| compound | space group | theory | formation energy from the elements [eV/atom] |
|---|---|---|---|
| YCoS3 | Pnma, no. 62 | r²SCAN | -1.39 |
| Sr2MgAg2 | C2/m, no. 12 | r²SCAN | -0.24 |
| SrPtP2 | Cmcm, no. 63 | r²SCAN | -1.04 |
| Fe4Ta2O9 | Cc, no. 9 | r2SCAN+U | -2.29 |
| Y2Ni | Cmc21, no. 36 | r²SCAN | -0.22 |
| Ca2MgPd3Al4 | P-4m2, no. 115 | r²SCAN | -0.62 |
| Cs3Tl3CdCl8 | R-3m, no. 166 | r2SCAN+rVV10 | -1.67 |
| Pd13Ge2 | P-1 | r²SCAN | -0.22 |
| ScZr3 | Imm2 | r²SCAN | 0.00 |
| AuSe6Br2 | P-1, no. 2 | r2SCAN+rVV10 | -0.06 |
| RbSb2S4 | P-1, no. 2 | r2SCAN+rVV10 | -0.63 |
| γ-CuTi-type ZrAg | - | r²SCAN | -0.08 |
| Ca2RuIrSn4 | Amm2 | r²SCAN | -0.53 |
| Nb2V3Ni | R-3m, no. 166 | r²SCAN | -0.10 |
| Ru2GaAs | P4/mmm, no. 123 | r²SCAN | -0.24 |
| Sr2PdZrO6 | P21/c, no. 14 | r²SCAN | -2.63 |